First-principles data

We ran PET-OMAD-S (machine-learned potential) on trigonal PbCdSnTe₃ [P3m1] and found that its enthalpy of formation is -0.3 eV per atom.
We ran LDA on Y2LiSi2 [P4/mbm] and found that its enthalpy of formation is -0.7 eV per atom.
We ran r2SCAN on Sr2PdO4 [Cmmm] (remark: without LO-TO splitting) and found that its highest optical phonon frequency at Γ is 504 cm^-1.
We ran CAM-B3LYP on trirutile-type MgBi₂O₆ and found that its calculated bandgap is 4.0 eV. Experimentally, it has an optical gap of 1.8 eV (diffuse reflectance).
When trigonal Mg₅CdO₆ [P3̄m1] (in the unit cell of Mg₅ZnO₆) is calculated with HSE06+BSE, the Eb^exc of the direct-exciton ground state is 0.669 eV and the refractive index at 589 nm including excitonic effects is 1.911.
We ran r²SCAN+D3(BJ)-ATM+SOC on monoclinic LuAlBr₄Cl₂ [C2] and found that its enthalpy of formation is -2.0 eV per atom.
We ran r²SCAN+rVV10 on orthorhombic WMo₂CoRu [Fmm2] and found that its volume is 14 Å^3/atom.
We ran r²SCAN+rVV10 on monoclinic SnGeSeTe [P2₁/m] (under uniaxial strain of +2% in the [010] direction) (remark: without LO-TO splitting) and found that its highest optical phonon frequency at Γ is 202 cm^-1.